[GLLB-SC] GeH3Cl [Cmc21], at 4 GPa: computed band gap = 7.25 eV
[rVV10] C7H5NO5 [P-1], -0.75% biaxial strain in the (001) plane: hole mass (harmonic mean over directions) = 2.639 m_e, energy relative to the unstrained cell = 0.079 meV/atom, mean in-plane stress, positive in tension = -0.216 GPa
[DFT-PBEsol] Zr2Ni3 [Cmce]: lowest optical phonon at the zone centre (negative if imaginary) = 73.25 cm⁻¹
[N12] PbSrBa2Te4 [P2/m]: hole mass (harmonic mean over directions) = 0.581 m_e, shear modulus (Hill average) = 18.10 GPa, Young's modulus (Hill average) = 45.80 GPa, Poisson's ratio (Hill average) = 0.266, longitudinal speed of sound in a polycrystal = 3.139 km/s
[DFT (LDA)] Al2Mo [I4/mmm], on the lattice of CoAl2: density of states within about 0.2 eV of the Fermi level = 0.759 states/eV per atom, mean Fermi velocity = 3.471 10⁵ m/s
[DFT (LDA)] LiGe2P3 [Cc]: formation energy = -0.14 eV per atom
[SCAN] TlAuPd2 [P42/mmc]: density of states within about 0.4 eV of the Fermi level = 0.365 states/eV per atom
[r2SCAN+rVV10] ordered Cd0.6Mg0.4Se0.8Te0.2 [R3m]: volume = 28.7 Å³ per atom